Crystal & Method & Remark & E° vs SHE [V] \\
\hline
the aqueous half-reaction [RuF(OH)3(H2O)2] + H⁺ + e⁻ ⇌ [RuF(OH)2(H2O)3] & ωB97M-V/SMD//B3LYP-D4 with 12 explicit outer waters & the method's mean absolute error on like measurements is 0.19 V & 1.05 \\